monoclinic double perovskite strontium yttrium niobate; r²SCAN; formation energy from the elements -3.4 eV per atom
junction between Al₀.₈₁₂₅Ga₀.₁₈₇₅As₀.₅P₀.₅ and In₀.₁₂₅Al₀.₁₈₇₅Ga₀.₆₈₇₅As, strained to GaAs (001); HSE06 + spin-orbit coupling; conduction-band offset (second layer minus the first layer) 0.0749 eV; valence-band offset (first layer minus the second layer) -0.599 eV; theoretical band gap Eg of the first layer 1.91 eV; theoretical band gap Eg of the second layer 1.38 eV
a-SiO₂/a-HfO₂ (oxide layer: 50% Mo + 50% Zr); r²SCAN (remark: a learned potential made the glass); Vt shift -0.153 V; added thickness 3.55 Å; per-cation energy referenced to the corresponding crystalline oxide 0.061 eV
R-3m NaYS2(0001) on Pbam Pb3O4(110); r2SCAN+rVV10 with HSE06 band edges; valence-band offset (film minus the substrate) 0.156 eV; conduction-band offset (film minus the substrate) 1.60 eV
tetragonal FeF₂(110)/wurtz-stannite Cu₂CdSiS₄(110) interface; r2SCAN+rVV10 with HSE06 band edges; valence-band offset (film minus the substrate) -0.371 eV; conduction-band offset (film minus the substrate) 0.981 eV
bilayer FePS₃; r2SCAN+rVV10; normal stiffness Kn 57.3 GPa/nm; shear stiffness per unit area 13.2 GPa/nm; interlayer gap measured between outermost atom centers 3.27 Å
hexagonal Li₃As(0001)/cubic GeTe(111) interface; r2SCAN+rVV10 with HSE06 band edges; valence-band offset (film minus the substrate) -0.260 eV; conduction-band offset (film minus the substrate) 0.541 eV
GaW/amorphous HfO₂ interface; r²SCAN (remark: a learned potential made the glass); work function of the metal surface exposed by separating the interface 4.51 eV; unrelaxed W_sep 0.867 J/m²
tetragonal AgLaOS(001)/cubic GaAs(100) interface; r2SCAN+rVV10 with HSE06 band edges; valence-band offset (film minus the substrate) -0.885 eV; conduction-band offset (film minus the substrate) 0.203 eV
IrPd on amorphous SiO2; r²SCAN (remark: a learned potential made the glass); effective work function of the metal on the dielectric 4.57 eV; work function of the metal surface exposed by separating the interface 4.69 eV; unrelaxed W_sep 0.409 J/m²
monolayer SnSe on NbSe2; r2SCAN+rVV10; unrelaxed work of adhesion 0.440 J/m²; vertical separation dz at the interface 3.05 Å; work function Φ of the contact 5.73 eV; vacuum level shift on adding the 2D layer -0.819 eV
Ir₃Mo/amorphous HfSiO₄ interface; r²SCAN (remark: a learned potential made the glass); work function of the metal surface exposed by separating the interface 4.67 eV; unrelaxed W_sep 1.35 J/m²